Simulation summary

Compound & Space group & System & Functional & Remark & Result \\
\hline
bare Si(100)-p(2×2) with buckled dimers & - & reaction AlCl3 → AlCl2* + Cl* (dissociative adsorption), 1.18 nm² cell & transition-state theory on r2SCAN+rVV10 & this method missed its lab check on barriers; a lower path may exist; the saddle may be that of another motion & log10(k/s⁻¹) from the adsorbed state at 100 °C 6.4; log10(k/s⁻¹) from the adsorbed state at 200 °C 7.7; log10(k/s⁻¹) from the adsorbed state at 300 °C 8.6; log10(k/s⁻¹) from the adsorbed state at 400 °C 9.2 \\
a-InGaZnO4 (cooling rate 3 K/ps) & - & O atom (neighbours In at 2.06 Å (which has 5 O), Zn at 2.07 Å (5 O), In at 2.19 Å (6 O), In at 2.55 Å (6 O)), defect-free, quenched sample 6 & r2SCAN ΔSCF & not checked against measurements; a learned potential made the glass & O 1s core-level binding energy shift relative to the O average in the defect-free film -0.68 eV \\
BaZrO3-based perovskite alloy with 1 Na on the Ba sublattice and 1 F on the O sublattice per 8 formula units & - & lowest arrangement found, stress-free, space group Amm2, pseudocubic axes a ≤ b ≤ c & PBEsol on r2SCAN+rVV10 geometries & not checked against measurements & average BEC of F along a -1.26 e; avg. F Born effective charge (BEC, bb component) -1.26 e; mean F Born charge Z* parallel to the c axis -2.57 e \\
C & Fd-3m & B on C's site next to Mg on C's site, charge 0, spin 1/2, about Cs symmetry, nucleus: C with 4 C at 1.48 to 1.55 Å, 1.48 Å from the atom with the most spin & r2SCAN on HSE06 geometries & in a test radical the isotropic part was over 25% off the all-electron value & isotropic ¹³C hyperfine coupling constant -15.3 MHz; ¹³C anisotropic hyperfine parameter b (A∥ = a + 2b) 1.50 MHz \\
gaseous CrCp(CO)(NO) & - & name: carbonyl(cyclopentadienyl)(nitrosyl)chromium & binary-encounter-Bethe (BEB) theory on Hartree-Fock orbitals with an ωB97M-V threshold & not checked against measurements; its ionization threshold is unsure; spin-contaminated & Maxwell-averaged electron ionisation rate coefficient ⟨σv⟩ at T_e = 2 eV 6.8e-16 m³/s; Maxwell-averaged electron ionisation rate coefficient ⟨σv⟩ at T_e = 3 eV 4.3e-15 m³/s; Maxwell-averaged electron ionisation rate coefficient ⟨σv⟩ at T_e = 5 eV 2.4e-14 m³/s; Maxwell-averaged electron ionisation rate coefficient ⟨σv⟩ at T_e = 10 eV 1.2e-13 m³/s \\
amorphous In-Ga-Zn oxide (In:Ga:Zn = 3:1:2) & - & O atom (neighbours In at 2.09 Å (which has 5 O), In at 2.10 Å (5 O), In at 2.15 Å (5 O)), defect-free, quenched sample 6, 1 eV broadening, energy scale calibrated to ZnO's measured peak & LAK with a full core hole on r2SCAN geometries & such values missed their lab check; a learned potential made the glass & O K-edge XANES peak energy (peak 5 of 5) 545.8 eV \\
added carbon atom in amorphous W2C & - & in one cell, at the highest saddle of the easiest endless path, with nearby atoms W 1.91, W 1.92, W 2.10, W 2.40 Å away, without zero-point energy & r²SCAN & not checked against measurements; exchange with the host's own atoms wasn't searched, and may be easier; for H in metallic glasses such barriers are mostly above the measured ones; a learned potential made the glass & apparent activation energy of permeation per atom, diamond reference 2.41 eV; E_a for diffusion 2.72 eV \\
ordered Ga0.125Al0.875N & Cm, no. 8 & point defect Mg_Al, an ordered alloy, on the 2a site with 4 N neighbours at a mean 1.90 Å & DD-RSH-CAM & this method missed its lab check & (+/0) defect level above the top of the valence band 0.46 eV; (+/0) defect level below the bottom of the conduction band 5.53 eV \\
A-type lanthana & - & point defect N_O, net spin 1 μB at charge +6 and 0 μB at charge +5, in a metastable form at charge +5 & r²SCAN & it has rearranged away from the named sites; one charge is never the lowest (negative U); an unsure charge correction; one charge would lose its carrier to a band; the host also self-traps holes; such energies were too low in their lab check & vertical photoionisation energy for hole release from charge state +6 1.34 eV \\
anatase-type TiO2 with Ti-site co-doping by 2 Mg and 4 Sb per 12 formula units & - & lowest arrangement found, stress-free, space group P-1, the ideal anatase cell's axes a ≤ b & PBEsol on r2SCAN+rVV10 geometries & not checked against measurements & average BEC of Sb along a 5.51 e; avg. Sb Born effective charge (BEC, bb component) 4.94 e; mean Sb Born charge Z* parallel to the c axis 4.92 e; average BEC of O along a -2.40 e; avg. O Born effective charge (BEC, bb component) -2.47 e; mean O Born charge Z* parallel to the c axis -2.29 e \\
wurtzite aluminum nitride & - & Hf_Al-H_i associate, charge +1, spin 1/2, about Cs symmetry, nucleus: Hf with 5 N at 2.03 to 2.92 Å and 1 H at 2.08 Å, part of the defect, 2.08 Å from the atom with the most spin & PBEsol on HSE06 geometries & this charge is never the stable one & Voronoi atomic spin population ρ 0.023 electrons \\
TS of the protolysis RhCl3(g) + CH3C(O)OH(g) → Rh(CH3C(O)O)Cl2(g) + HCl(g) & - & singlet path & ωB97X-D3(BJ) & - & bond-forming H···Cl distance 1.42 angstrom; Mayer bond order of the forming H-Cl bond 0.69 \\
argutite (germania) & - & point defect Sc_Ge, net spin 1 μB at charge 0 and 0 μB at charge -1 & HSE & from an extrapolated curve; such barriers missed their lab check, and real ones can be far lower & Marcus-theory energy barrier to electron capture, initial charge 0 1.36 eV; ΔE_b for hole capture, q = -1 (classical, from potential energy curves along the configuration coordinate) 0.13 eV; non-radiative hole-capture barrier by Marcus theory, starting from charge state -1 0.16 eV \\
near-interfacial V_Ge center in a SiO2-on-Ge(001) stack & - & 0.8 Å into the Ge from interface 1, at a site bonded to 2 Ge + 2 O & HISS & one site in one model; the defect moves or rebonds away from this site; includes a wider rearrangement of the stack; the carrier is trapped on other atoms nearby; not converged with the cell's size; the same calculation in HSE06 missed its lab check & Fermi energy relative to the Ge VBM at which charge states -1 and -3 are equally stable 0.91 eV \\
wurtzite gallium(III) nitride & P6_3mc, no. 186 & point defect Cr_Ga, neutral, 3 unpaired electrons, 1e20 defects/cm³, 300 K, relaxation-time approximation & r2SCAN + T-matrix and Boltzmann transport & this method missed its lab check; leaves out scattering by the defect's spin or reorientation & phonon frequency at 50% cumulative lattice thermal conductivity 3.7 THz; phonon mean-free-path threshold below which 50% of heat conduction occurs 160 nm \\
bixbyite In2O3 & Ia-3 & Mg on In's site next to Ti on In's site, charge 0, on the In site with 6 O at 2.18 Å and the In site with 6 O at 2.13 to 2.23 Å, atom: Mg with 6 O at 2.10 to 2.35 Å, part of the defect & r2SCAN ΔSCF & such values missed their lab check, which had only other elements; the frozen core may make Mg's shifts 10 to 20% too large & Mg 2p core-level binding energy shift relative to substitutional Mg on the In site in charge state -1 0.51 eV; initial-state Mg 2p binding-energy shift with respect to the Mg_In defect with charge -1 0.51 eV; final-state relaxation contribution to the Mg 2p BE shift (reference: Mg on the In sublattice at charge -1) 0.00 eV \\